H-terminated Si(110) (apart from the reaction site), band of the Si-H stretch of SiH bonded to three Si (2 modes per cell) at the reacting site before the step Cl* + H* → HCl(g) (at two bonded surface atoms (Si-Cl and Ge-H)), 1.3 nm² cell
functional: r²SCAN+rVV10
mean bond length ⟨r⟩ of the stretching bonds: 1.490 Å
bond-parallel Cartesian force constant k∥ between the two bonded atoms: 16.2 eV/Å²